Calculated properties

crystal, space group, system, theory, remark, result
NiAl, Pm-3m, "randomly distributed H interstitials, 11.8 per 100 lattice sites", PBEsol, -, density of states at the Fermi level 0.31 states/(eV atom)
Ta2N, P-3m1, "randomly distributed substitutional S on N sites, 3.0 per 100 lattice sites, or 9% of the N sites", PBEsol, -, density of states at the Fermi level 0.41 states/(eV atom)
TiSi2, Cmcm, "freestanding 0.46 nm (110) film, 8 atomic layers, both faces Si-terminated and cut 0.40 Å above the next Si layer", PBEsol on rescaled r2SCAN geometries, -, density of states at the Fermi level 0.876 states/(eV atom)
Al3Sc, Pm-3m, "free-standing 1.89 nm thick (111) film, 8 atomic layers, with 3.5 O atoms/nm² adsorbed in an ordered layer on the top face", RPBE on rescaled r2SCAN geometries, -, Fermi-level DOS normalized per conductor atom 0.358 states/(eV atom)
NbSi2, P6222, "randomly distributed substitutional Si on Nb sites, 5.8 per 100 lattice sites, or 17% of the Nb sites", LDA on PBEsol geometries, many defects may have changed form on relaxing, density of states at the Fermi level 0.33 states/(eV atom)
PtAl, P213, "free-standing 0.8 nm diameter [110] nanowire, 24 atoms per repeat, as Al12Pt12", RPBE on rescaled r2SCAN geometries, -, density of states at the Fermi level 0.496 states/(eV atom)
Rh, Fm-3m, "freestanding 1.76 nm (111) film, 8 atomic layers, with 8 F atoms/nm² adsorbed in an ordered layer on the top face", RPBE on rescaled r2SCAN geometries, -, Fermi-level DOS normalized per conductor atom 1.53 states/(eV atom)
CoSi2, Fm-3m, "freestanding 4.91 nm (111) film, 48 atomic layers, both faces Si-terminated and cut 0.77 Å above the next Co layer", RPBE on rescaled r2SCAN geometries, -, density of states at the Fermi level 0.410 states/(eV atom)